elementary step Ta(NH₂)Cl(ad) → TaCl(ad) + NH₂(ad) on ε-TaN(101̄1) terminated by N atoms | harmonic transition-state theory on optB88-vdW//rev-vdW-DF2 (remark: the same calculation in rev-vdW-DF2 missed its lab check on barriers) | log10 of the forward rate constant in s⁻¹ (200 °C): 6.0 | log10 of the forward rate constant in s⁻¹ (300 °C): 7.2 | log10 of the forward rate constant in s⁻¹ (400 °C): 8.1 | log10 of the backward rate constant in s⁻¹ (300 °C, per site at unit coverages): 6.4
one gold atom on an unsupported, defect-free monolayer of 1T-SnS₂ | RPBE on r2SCAN+rVV10 geometries (remark: not checked against measurements) | barrier to pass through the sheet from where it lands: 2.23 eV
iPrOH adsorbed on bare monoclinic HfO2(-111), coverage 0.76 per nm², intact | RPBE-D3//r2SCAN+rVV10 | adsorption energy (negative if bound): -1.32 eV
amorphous In-Zn oxide (In:Zn = 1:1), In atom (bonded to 4 O; to 5 O without the defect; 2.71 Å from the defect) at an O vacancy (charge +2; the missing O was bonded to 3 In and 1 Zn; nearest metals Zn at 2.1 Å, In at 2.2 Å, In at 2.5 Å, In at 2.7 Å and Zn at 3.4 Å) | HSE06 on r2SCAN geometries (remark: such values missed their lab check, which had only other elements; a learned potential made the glass) | quadrupole coupling C_Q of ¹¹⁵In: -315 MHz
clean Si(100)-p(2×2) with buckled dimers, O atom (bonded to C; O-C 1.15 Å; one of 2 alike) of intact adsorbed Co(CO)3(NO), coverage 0.85 × 10¹⁴ cm⁻² | r2SCAN ΔSCF on r2SCAN+rVV10 geometries (remark: its lab check passed, but had no case like this; less sure, as electrons probably drifted into a level that the hole pulls down) | core-level O 1s binding energy (from the vacuum level of the adsorbate-free surface, calibrated to one measured line): 537.87 eV
the gas-phase dissociation SnHMe2 → SnHMe + CH3 | ωB97M-V//ωB97X-D3(BJ) (remark: not checked against measurements) | bond dissociation energy at 0 K: 1.72 eV
model native oxide of Cu: Cu₂O(100), bridging OH coverage 5.6 per nm², HfCl4 adsorbed on a full inhibitor layer of (dimethylamino)trimethylsilane (bound by SiMe3(NMe2) + H* → SiC3H9* + C2H7N; 2.8 per nm²), 1.43 nm² surface unit cell | transition-state theory on HSE06-D3(BJ)//r2SCAN+rVV10 (remark: not checked against measurements; with estimated vibrations) | log10 of the rate constant of molecular desorption in s⁻¹ (150 °C): 12.0 | log10 of the rate constant of molecular desorption in s⁻¹ (250 °C): 12.9
P21/c monoclinic phase of Hf₀.₅Zr₀.₅O₂ with Si dopants occupying 6.25% of cation sites, in-plane lattice fixed to the polar phase's (111) plane at -1% biaxial strain, most stable orientation of this phase, one Hf₁₅Zr₁₅Si₂O₆₄ special quasirandom structure | r²SCAN (remark: not checked against measurements; the monoclinic phase is strongly distorted) | shortest edge of the pseudocubic cell: 5.040 Å | middle edge of the pseudocubic cell: 5.173 Å | longest edge of the pseudocubic cell: 5.402 Å
monoclinic ZrO₂, niobium–hydrogen defect pair (Nb(Zr)–Hᵢ), C1-symmetric defect with net charge 0 | RPBE at r2SCAN's lattice | bond length H-Nb (at the defect): 1.734 Å
methylated amorphous SiO₂ with 2.8 Si-CH₃/nm² and 1.4 OH/nm² (model of SiOCH), reaction C-H* + RuO4 → C-(RuO4·H)* at a full inhibitor layer of (dimethylamino)dimethyl(octyl)silane (bound by SiMe2(nOct)(NMe2) + H* → SiC10H23* + C2H7N; 0.7 per nm²), 1.45 nm² surface unit cell | r2SCAN+rVV10 (remark: an unconfirmed saddle; one patch of a glass that a learned potential made; the slab may have a lower form) | reacting H-O distance at the transition state: 1.11 Å | reacting O-C distance at the transition state: 2.31 Å | reacting C-H distance at the transition state: 1.48 Å
Nb₂N (space group P3̄1m, trigonal), molybdenum diffusing by the vacancy mechanism, occupying the Nb lattice site, associated with a missing Nb atom | optB86b-vdW on r2SCAN geometries (remark: the same calculation in r2SCAN missed its lab check; a lower path may be missing) | activation energy of diffusion at a fixed vacancy concentration: 3.04 eV
single Mn atom on free-standing monolayer 1H-MoTe₂ with one Te of the top layer substituted by O | r2SCAN+rVV10 (remark: not checked against measurements; assumes that the spin changes freely) | barrier to pass through the sheet from where it lands (from above): 1.43 eV | barrier to pass through the sheet from where it lands (from below): 0.62 eV | barrier to pass through the sheet from its deepest site: 1.49 eV
the gas-phase dissociation SnMeCl3⁺ → SnCl3 + CH3⁺ | ωB97M-V//ωB97X-D3(BJ) (remark: not checked against measurements) | dissociation energy at 0 K: 2.19 eV
gaseous Ga(MeCp)Me2, name: dimethyl(methylcyclopentadienyl)gallium | ωB97M-V//ωB97X-D3(BJ) | C 2p share of the orbital emptied by vertical ionization: 88 % | H 1s share of the orbital emptied by vertical ionization: 5 % | root-mean-square radius of the orbital emptied by vertical ionization: 2.0 Å
TiAl (space group P4/mmm, tetragonal), phosphorus interstitial (Pᵢ), P incorporated from PH₃ with loss of H₂, at its preferred site coordinated to 4 Ti and 2 Al | r2SCAN+rVV10 on rescaled r2SCAN geometries (remark: not checked against measurements; run without spin, though r2SCAN would give the crystal moments) | solution energy (without zero-point energy): 0.79 eV | solution energy (with zero-point energy from r2SCAN): 0.64 eV
gaseous Zr(vinyl)4, name: tetravinylzirconium | ωB97M-V//ωB97X-D3(BJ) | Zr 4d share of the extra electron's orbital in the relaxed anion: 65 % | C 2p share of the extra electron's orbital in the relaxed anion: 32 % | root-mean-square radius of the extra electron's orbital in the relaxed anion: 2.3 Å
HfSiO4 (space group I41/amd), vacancy of Hf, charge -1, spin 1/2, about C1 symmetry | DD-PBE0 on HSE06 geometries (remark: this charge is never the stable one) | net spin on all the Hf atoms: -0.01 electrons | net spin on all the O atoms: 1.01 electrons | net spin on all the Si atoms: -0.01 electrons
HfZrO4 (space group Pc), Ga on Hf's site next to a vacancy of O, polar orthorhombic phase, Hf and Zr in alternate (001) planes, charge +1, on the O site with 2 Hf at 2.04 to 2.14 Å and 1 Zr at 2.17 Å, atom: O with 1 Ga at 1.96 Å, 2 Zr at 2.20 to 2.33 Å and 1 Hf at 2.44 Å, 2.0 Å from the defect | r2SCAN ΔSCF (remark: such values missed their lab check) | core-level O 1s binding-energy shift (relative to the same site in the perfect crystal): 0.22 eV | core-level O 1s binding-energy shift (relative to the mean over O's sites in the perfect crystal): 0.44 eV | initial-state part of the O 1s shift (relative to the same site in the perfect crystal): 0.42 eV | final-state (screening) part of the O 1s shift (relative to the same site in the perfect crystal): -0.20 eV
electron-induced heterolytic cleavage CH₂ClI → CH₂Cl⁺ + I⁻ in the gas phase | r2SCAN-D4//ωB97X-D3(BJ) (remark: not checked against measurements) | thermochemical threshold energy at 0 K: 7.87 eV
amorphous In-Ga-Zn-O (In:Ga:Zn = 3:1:2), O atom (bonded to 2 In and 1 Zn; 3.32 Å from the defect) at interstitial H (charge -1; as a hydroxyl; nearest metals Zn at 2.3 Å, Ga at 2.4 Å, Zn at 2.7 Å, In at 2.8 Å and Ga at 2.8 Å) | r²SCAN (remark: not checked against measurements; a learned potential made the glass; it may ionize in a larger cell; metals trap two of the electrons, and in HSE06 such forms are almost never as stable as charge +1; includes a lasting rearrangement of the glass; without the cell's charged background, about 0.2 eV higher per unit of positive charge; with the core hole its sign may differ) | initial-state O 1s binding-energy shift (relative to its element's mean in the defect-free film): -0.35 eV | initial-state O 1s binding-energy shift (relative to the same atom without the defect): -0.04 eV
amorphous SiBCN with 8% H (modelled as Si28B24N54C8H10), one HF molecule | transition-state theory on r2SCAN+rVV10 (remark: not checked against measurements; the glass is a bond-switching model; for the intact gas, which may also react with the glass; may be too low, as a cell with no path isn't counted; uncertain by an order of magnitude or more; a real film may be far more permeable; in some cells the gas reacts beyond the saddle) | log10 of the permeability in mol/(m s Pa) (dilute gas, 200 °C, median over 3 cells): -13.8 | log10 of the permeability in mol/(m s Pa) (dilute gas, 400 °C, median over 3 cells): -14.1
hydroxylated α-Al₂O₃(11̄02) (4.1 terminal OH/nm², 4.1 bridging OH/nm²), surface Al atom (bonded to 6 O; 3.1 Å below the surface's top heavy atom; one of 10 alike) | PBEsol ΔSCF on r2SCAN+rVV10 geometries | core-level Al 2p3/2 binding-energy shift (relative to the substrate's own line): 0.04 eV
L12 Al3Sc(111) / one sheet of graphene / L12 Al3Sc(111) junction, listed from the bottom up, matched at 3:16:3 surface cells, strained by up to 0.9%, each crystal's close-packed rows turned from the last one's by 30° then 30°, the two leads aligned, taking the sheet's zigzag rows | rev-vdW-DF2 (remark: the same calculation in r2SCAN missed its lab check; an idealized interface) | work of adhesion (between the graphene and the upper Al3Sc): 0.35 J/m²
wurtzite-type GaN with yttrium substituted on 16.7% of the cation sites, (0001) film, -3% biaxial strain, one Ga₄₀Y₈N₄₈ SQS, lowest-barrier unconstrained switching path found, 48 f.u. | r²SCAN (remark: not checked against measurements) | switching barrier: 92.8 meV per formula unit